DFT results

- Cu3AlP2 [Pmm2]: PET-MAD, harmonic, on a structure that the potential relaxed and DFT didn't lowest optical phonon at Γ (negative if imaginary) by a learned potential 14 cm⁻¹, highest phonon at Γ without the LO shift by a learned potential 496 cm⁻¹, lowest phonon among the waves that double the cell (negative if imaginary) by a learned potential 7 cm⁻¹, most imaginary phonon (negative, or 0 if there is none) by a learned potential 0 cm⁻¹, top of the phonon spectrum by a learned potential 496 cm⁻¹, mean phonon frequency by a learned potential 219 cm⁻¹
- AuOsScLu [P4/nmm]: DFT (r2SCAN) energy of formation -0.60 eV/atom
- In2NiO5 [P-1]: r2SCAN+U theoretical band gap 0.31 eV
- FeLi2P4O12 [Pc]: hybrid DFT (HSE06) energy of formation -2.29 eV/atom